| Compound | Space group | Case | Theory | Remark | Result | observed |
|---|---|---|---|---|---|---|
| Rb2PdHg2Cl8 | C2/m, No. 12 | [010]–[001] shear strain: +1.5% | LDA | - | theoretical bandgap 1.6 eV | - |
| Na2CdGeS4 | I-4, No. 82 | - | DD-RSH-CAM | - | theoretical bandgap 4.4 eV | - |
| ordered Cd0.25Hg0.25Zn0.5S | R3m, No. 160 | uniaxial strain ∥ [11-20]: -1.5% | HSE06 | - | cell volume per atom 23 Å³ per atom | - |
| Li2O | Pnma | +2.4% biaxial strain in the (001) plane, other dimensions held | r2SCAN+D3(BJ)-ATM | - | theoretical bandgap 6.4 eV | unstrained Li2O (Fm-3m): band gap 8.0 eV (single crystal) |
| LaAlCO | P6_3mc, No. 186 | - | HSE06 | - | theoretical smallest valence-to-conduction band gap at the same k-point 2.321 eV | - |
| AlCl3 | R-3, No. 148 | at 1.5 GPa | CHGNet 0.3.0+D3(BJ) (machine-learned potential) | without LO-TO splitting | highest-frequency Γ mode without LO–TO splitting 392 cm^-1 | - |
| half-Heusler NbIrSn | - | ε_biax = -0.8% in the (001) plane | MACE-MPA-0 (machine-learned potential) | - | cell volume per atom 20 Å³ per atom | - |
| CoCu5 | P4/mmm, No. 123 | uniaxial strain ∥ [001]: +0.75% | TASK | - | electronic density of states near the Fermi level (within about 0.2 eV) 0.406 states/eV per atom; spin polarization around the Fermi energy -41.98 %; largest on-site spin moment 1.999 μB | - |